DFT results

| Compound | Symmetry | System | Functional | Remark | Total magnetic moment per atom [μB/atom] | experiment |
|---|---|---|---|---|---|---|
| Ca4MnCoTa2O12 | P-1, no. 2 | - | HSE06 | - | 0.3 | - |
| IrCo5Ni | I4mm, no. 107 | - | BLYP | - | 1.2 | - |
| MnFe3Co | Cmmm | (010) surface, 9.9 Å film | PBEsol | - | 1.9 | - |
| Rb4IrO4 | I4/m, no. 87 | - | HSE06 | not the ground state | 0.3 | - |
| MnPtCuAl | - | (110) film, about 11 Å thick, with Ga for the outermost Al | HISS | - | 1.1 | - |
| CoPd2 | C2/m, no. 12 | (001)-oriented surface, film thickness 11.9 Å | HISS | doubtful: the cells may be in different spin or electronic states, so their differences needn't come from the stated change | 1.0 | - |
| In2VO5 | Cmcm, no. 63 | (001)-oriented surface, film thickness 15.4 Å | PBEsol | - | 0.1 | - |
| La2CrAl3 | P6_3/mmc, no. 194 | (10-10)-oriented surface, film thickness 9.9 Å | r²SCAN | - | 0.5 | - |
| Sr3Co2O4Cl2 | I4/mmm, no. 139 | (101)-oriented surface, film thickness 11.4 Å | HSE12s | doubtful: the run may have ended in a false, metastable or unconverged electronic or spin state | 0.5 | - |
| vanadium(III) oxyfluoride | P4_12_12, no. 92 | - | PBEsol | - | 0.7 | - |
| FeBi2 | I4/mcm | (101) surface, 6.5 Å film | HSE12 | - | 1.1 | - |
| Cu2MoBr6 | R-3, no. 148 | - | r²SCAN+D3(BJ) | - | 0.2 | - |
| MnNi2Zn | I4/mmm, no. 139 | (100)-oriented surface, film thickness 7.5 Å | PBEsol | - | 1.1 | - |
| CoNi3Cu3 | Cm, no. 8 | - | r²SCAN | - | 0.5 | - |
| SRO | Imma, no. 74 | - | LDA | - | 0.2 | SrRuO3 (perovskite): saturation moment per atom = 0.32 μB (approximate, ground state) |
| Fe7Ga3 | C2/m, no. 12 | (100)-oriented surface, film thickness 12.7 Å | HSE06 | - | 2.0 | - |